DFT results

[rev-vdW-DF2] reaction Rh(Me-amd)* → Rh(CH3NC(CH2)NCH3)* + H* on Si-terminated MnP-type RhSi(011) (axes b < a < c), Me-amd: N,N'-dimethylacetamidinate (remark: this method puts whole depositions too far uphill): reaction energy (each species adsorbed separately) = 0.24 eV
[transition-state theory on rev-vdW-DF2//r2SCAN+rVV10] Si0.5Ge0.5(100)-(2×1), with one F on each dimer atom, etch step (*GeF)(*Si)2SiF + HF(g) → (*Si)2SiF2 + *GeHF (HF breaking the Si-Ge dimer bond), at the Si that starts bonded to F at 1.60, Si at 2.35, Si at 2.36 and Ge at 2.47 Å, whose 2.47 Å bond breaks, 1.22 nm² cell (remark: r2SCAN+rVV10 missed its lab check on barriers; one random arrangement of the alloy): log10 of the rate of crossing the barrier in s⁻¹ (from the gas at 1 Torr, per free site, 25 °C) = -10.1, log10 of the rate of crossing the barrier in s⁻¹ (from the gas at 1 Torr, per free site, 250 °C) = -4.5, log10 of the rate of crossing the barrier in s⁻¹ (from the gas at 1 Torr, per free site, 600 °C) = -1.4, log10 of the rate constant of crossing the barrier in s⁻¹ (from the adsorbed state, 25 °C) = -6.3, log10 of the rate constant of crossing the barrier in s⁻¹ (from the adsorbed state, 250 °C) = 1.9, log10 of the rate constant of crossing the barrier in s⁻¹ (from the adsorbed state, 600 °C) = 6.3
[optB86b-vdW on r2SCAN geometries] TaSi2 [P6222], Ag diffusing by the vacancy mechanism, occupying the Ta lattice site, associated with a missing Ta atom (remark: not checked against measurements): solute-vacancy binding energy (positive if they attract) = 0.18 eV
[r2SCAN-D4//ωB97X-D3(BJ)] cleavage of the SiFCl2–I bond in gas-phase SiFCl2I (remark: not checked against measurements): bond dissociation energy at 0 K = 3.08 eV
[r2SCAN+rVV10//rev-vdW-DF2] decomposition of adsorbed Al(acac)Cl to adsorbed Al(acac) and an adsorbed chlorine atom on the Al/Sc-terminated (111) surface of Al3Sc, acac: acetylacetonate (remark: the same calculation in rev-vdW-DF2 missed its lab check; an earlier saddle may be higher): activation barrier from the adsorbed reactant = 0.45 eV
[binary-encounter-Bethe (BEB) theory on Hartree-Fock orbitals with an ωB97M-V threshold] gaseous FeCpCl(CO), name: carbonylchloro(cyclopentadienyl)iron (remark: not checked against measurements; Hartree-Fock's electronic state may differ from DFT's; a ground state's spin is unsure): electron-impact ionization rate coefficient (Maxwellian electrons, kT = 2 eV) = 5.8e-16 m³/s, electron-impact ionization rate coefficient (Maxwellian electrons, kT = 3 eV) = 4.1e-15 m³/s, electron-impact ionization rate coefficient (Maxwellian electrons, kT = 5 eV) = 2.4e-14 m³/s, electron-impact ionization rate coefficient (Maxwellian electrons, kT = 10 eV) = 1.2e-13 m³/s
[DFT (r2SCAN)] amorphous InZnO_x (In/Zn = 1/1), O atom (bonded to 3 In and 1 Zn; 3.67 Å from the defect) at an O vacancy holding one H (charge -1; as H on metal; the missing O was bonded to 1 In and 3 Zn; nearest metals Zn at 1.8 Å, Zn at 2.1 Å, In at 2.2 Å, Zn at 2.4 Å and Zn at 3.3 Å) (remark: such values missed their lab check; a learned potential made the glass; it may ionize in a larger cell; metals trap two of the electrons, and in HSE06 such forms are almost never as stable as charge +1): quadrupole coupling C_Q of ¹⁷O = 2.68 MHz, field-gradient asymmetry η = 0.75
[LAK on r2SCAN geometries] amorphous multicomponent oxide with In, Ga and Zn cations in a mole ratio of 4:1:1, Zn atom (bonded to 4 O at 1.92 to 2.01 Å), pristine, quenched model 1 (remark: such values missed their lab check; a learned potential made the glass; the sign means little, as η is near 1): quadrupole coupling C_Q of ⁶⁷Zn = -15.9 MHz
[transition-state theory on RPBE//r2SCAN+rVV10] amorphous SiO2 with 4.1×10¹⁴ OH/cm², reaction O-H* + O-Zr(NEtMe)3* → (O)2Zr(NEtMe)2* + HNEtMe (later ligand exchange; following O-H* + Zr(NEtMe)4 → O-Zr(NEtMe)3* + HNEtMe; the grafted Zr is bonded to one O of the surface), 1.45 nm² surface cell (remark: r2SCAN+rVV10 missed its lab check on barriers; may be largely strain; one patch of a glass that a learned potential made): log10 of the rate constant of crossing the barrier in s⁻¹ (100 °C) = 10.6, log10 of the rate constant of crossing the barrier in s⁻¹ (200 °C) = 11.1, log10 of the rate constant of crossing the barrier in s⁻¹ (300 °C) = 11.4, log10 of the rate constant of crossing the barrier in s⁻¹ (400 °C) = 11.7
[ωB97X-D3(BJ)] transition state of the gas-phase protolysis Pt(MeCp)(CH3)3 + HI → Pt(MeCp)(CH3)2I + CH4, singlet channel, step 1 out of 2: magnitude of the imaginary frequency = 942 cm-1, Pt-H distance (additional bond between the two reactants) = 1.85 Å, Pt-H Mayer bond order (additional bond between the two reactants) = 0.20, total Hirshfeld charge on the first reactant's atoms = 0.43 e
[harmonic transition-state theory on optB88-vdW//rev-vdW-DF2] chlorine transfer to the surface (SiH2Cl2* → SiH2Cl* + Cl*) on Si-terminated C54-TiSi2(111) with an initial Ti adatom density of 17.6 nm⁻², surface cell area 1.36 nm² (remark: the same calculation in rev-vdW-DF2 missed its lab check on clean surfaces' barriers; the program warned about an electronic state; an adsorbed state may be short-lived; no saddle, as the path falls straight to the products; may be too fast, as any rise to the separated fragments isn't counted; a reactant or product has no intact minimum; further bonds break past the saddle): log10 of the backward rate constant in s⁻¹ (300 °C, per site at unit coverages) = -22.9
[PBE0-D3(BJ)//ωB97X-D3(BJ)] electron-impact cracking of C2F3Cl gas to C2F3⁺ + Cl + 2e⁻, parent molecule: chlorotrifluoroethylene (remark: a ground state's spin is unsure): thermochemical threshold energy at 0 K = 13.97 eV
[scalar-relativistic r2SCAN] isolated neutral Ne–Fe atom pair, lowest state identified, spin-unrestricted SCF (remark: spin-contaminated, so the true ground state's may differ): net number of unpaired spins (0.35 Å apart) = 2
[DFT (r2SCAN)] amorphous form of InGaZnO4, Ga atom (bonded to 5 O; 2.60 Å from the defect) at an O vacancy holding two H (charge +2; as one H on metal and a hydroxyl; the missing O was bonded to 3 In and 1 Zn; nearest metals Zn at 1.7 Å, In at 2.2 Å, In at 2.3 Å, In at 2.5 Å and Zn at 3.0 Å) (remark: not checked against measurements; a learned potential made the glass; without the cell's charged background, about 0.2 eV higher per unit of positive charge; with the core hole its sign may differ): initial-state Ga 1s binding-energy shift (relative to its element's mean in the defect-free film) = -0.31 eV, initial-state Ga 1s binding-energy shift (relative to the same atom without the defect) = 0.23 eV
[DFT (r2SCAN)] interstitial fluorine at the Σ = 11 (113)[1-10] symmetrical tilt grain boundary in fluorite-type CoSi2, energetically preferred interstitial position, 0.94 nm² of boundary area per solute atom (remark: not checked against measurements): segregation energy from an interstitial site in bulk CoSi2 (negative if bound) = -2.79 eV
[optB88-vdW//rev-vdW-DF2] BN* → B* + N* on Al-terminated Al3Ti(110) (remark: the same calculation in rev-vdW-DF2 missed its lab check): activation barrier from the adsorbed reactant = 1.14 eV
[LAK] Pd4S [P-421c], structure optimized with r2SCAN: ballistic conductance per area (across the (001) plane) = 0.254 ×10¹⁵ S/m², ballistic conductance per area (across the (100) plane) = 0.389 ×10¹⁵ S/m², ballistic conductance per area (across the (110) plane) = 0.411 ×10¹⁵ S/m², ballistic conductance per area (across the (101) plane) = 0.349 ×10¹⁵ S/m², ballistic conductance per area (across the (111) plane) = 0.376 ×10¹⁵ S/m²
[ωB97M-V//ωB97X-D3(BJ)] OH⁺ + TaO(OH)2 + 2e⁻ fragmentation channel of gas-phase TaO(OH)3 under electron impact (remark: not checked against measurements): thermochemical threshold energy at 0 K = 18.47 eV
[DD-RSH-CAM] Si2ON2 [Cmc21], Ge on Si's site (remark: a charge may not be stable; the carriers may be the host's own; the host's gap may be too wide): transition level above valence band (-2/-4) = 7.99 eV, transition level below conduction band (-2/-4) = 0.12 eV
[DFT (r2SCAN)] ceria (CeO2) [Fm-3m], Ga on Ce's site: distance from the Ga atom to its nearest neighbour, O (charge +3) = 1.90 Å, displacement of the Ga atom from the lattice site (charge +3) = 0.93 Å, distance from the Ga atom to its nearest neighbour, O (charge +2) = 1.91 Å, displacement of the Ga atom from the lattice site (charge +2) = 0.81 Å, distance from the Ga atom to its nearest neighbour, O (charge +1) = 1.94 Å, displacement of the Ga atom from the lattice site (charge +1) = 0.68 Å
[scalar-relativistic MP2] isolated neutral Li–Ca atom pair, lowest-energy state found, zero impact parameter, as a function of c.m. collision energy (remark: not checked against measurements): distance of closest approach (at 1000 eV) = 0.2483 Å, distance of closest approach (at 3000 eV) = 0.1319 Å
[LAK on r2SCAN geometries] Br-substituted ZnO (P63mc, O-site dopant fraction 2.78%, dopant concentration 1.2×10²¹ cm⁻³), neutral dopants on a regular lattice, r2SCAN cell of the dopant-free crystal, SOC off (remark: the same calculation in HSE06 missed its lab check): rise of the absorption edge (undoped host with as many electrons in rigid bands) = 1.319 eV, optical effective mass (undoped host with as many electrons in rigid bands) = 0.469 m_e, unscreened plasma energy (undoped host with as many electrons in rigid bands) = 1.86 eV
[r2SCAN+rVV10] a-Si3N4 with an areal density of 4.3 per nm² for NH2 and 4.3 per nm² for NH, inhibitor layer of (3-aminopropyl)triethoxysilane (bound by APTES → SiC9H22NO3* + H*, opening a bond of the surface), surface cell area 1.16 nm², 0.9 molecules nm⁻² (remark: one patch of a glass that a learned potential made; sensitive to the site; the slab has a lower form; this layer may not form): mean length of the N-Si bonds to the surface = 1.72 Å, mean Bader charge of a molecule's largest adsorbed fragment = -0.82 e, change in the cell's dipole moment from the uninhibited surface (positive if its positive end points outward) = 0.18 e Å
[DFT (r2SCAN)] Hf-doped layered hexagonal Al0.67Sc0.33N with charge-compensating cation vacancies (Hf on 18.8%, vacancies on 6.25% of cation sites), layers held flat, relaxed lattice parameters and positions (zero stress), one Al20Sc16Hf9N48 SQS, no configurational averaging (remark: not checked against measurements): lattice constant a = 3.534 Å, lattice constant c = 4.403 Å
[DFT (r2SCAN)] MgO [Fm-3m], in tension along [100], other stresses relaxed (remark: not checked against measurements; in r2SCAN an instability sets in before the peak): engineering tensile strain at the peak stress = 17.5 %
[r2SCAN+rVV10] Li-In co-doped wurtzite ZnO with 8.33% Li and 8.33% In on the cation sites, relaxed lattice parameters and positions (zero stress), one Zn40Li4In4O48 SQS, no configurational averaging (remark: not checked against measurements): lattice constant a = 3.257 Å, lattice constant c = 5.167 Å
[ωB97X-D3(BJ)] gaseous Zn(NiPr2)⁺, triplet, cation of: (diisopropylamido)zinc (remark: a ground state's spin is unsure; the ion is at best metastable): Hirshfeld charge on the Zn atom = 0.50 e, Hirshfeld charge on the diisopropylamido ligand = 0.50 e, Hirshfeld spin population on the Zn atom = 0.86, Hirshfeld spin population on the diisopropylamido ligand = 1.14
[transition-state theory on rev-vdW-DF2//r2SCAN+rVV10] Si(100)-(2×1):H with one H per dimer atom, reaction Si-H* + MoOF4 → Si-F* + MoHOF3, 1.18 nm² slab cell, gas phase at 10 Pa (remark: this method missed its lab check on sticking probabilities): log10 of the reverse rate constant in s⁻¹ (250 °C) = 6.8, log10 of the reaction probability per collision (250 °C) = -8.5
[r2SCAN-D4//ωB97X-D3(BJ)] gas-phase dissociative electron attachment e⁻ + TiMeF3 → TiF3 + CH3⁻ (remark: not checked against measurements): thermochemical threshold energy at 0 K = 2.66 eV
[HSE06 ΔSCF on r2SCAN+rVV10 geometries] amorphous Al2O3 surface at a coverage of 7.2 F atoms per nm², F atom (bonded to Al of the surface; one of 2 alike) of reacted NF3 (split into NO (with O from the slab, with no bond to the surface) and 3 × F (on Al)), 0.90 nm⁻² coverage (remark: its lab check passed, but had no case like this; one small patch, and a learned potential made the glass; the surface is metastable, as it has a lower form; other products may be lower; less sure, as electrons probably drifted into a level that the hole pulls down): core-level F 1s binding energy (from the vacuum level of the adsorbate-free surface, calibrated to one measured line) = 691.81 eV
[PBEsol ΔSCF on r2SCAN+rVV10 geometries] Ru(0001), with a quarter layer of O in hcp hollows (2×2), surface Ru atom (bonded to O and 9 Ru, and to N of the adsorbate; 1.1 Å below the adsorbate-free surface's top heavy atom; one of 2 alike) beside reacted NF3 (split into FN (on Ru) and 2 × F (on Ru)), coverage 0.99 per nm² (remark: its lab check passed, but had no case like this; other products may be lower): core-level Ru 3d5/2 binding energy (from the Fermi level, calibrated to one measured line) = 280.26 eV, core-level Ru 3d5/2 binding-energy shift (relative to the substrate's own line) = 0.27 eV
[HSE06 ΔSCF on r2SCAN+rVV10 geometries] uncovered (111) face of In2O3 in its bixbyite form, Cl atom (bonded to 2 In of the surface) of reacted SiMe3Cl (split into C3H9Si (on O) and Cl (on In)), 0.56 nm⁻² coverage (remark: not checked against measurements; other products may be lower): core-level Cl 2p3/2 binding-energy shift (relative to Cl bonded to Si in gaseous SiMe3Cl) = -1.81 eV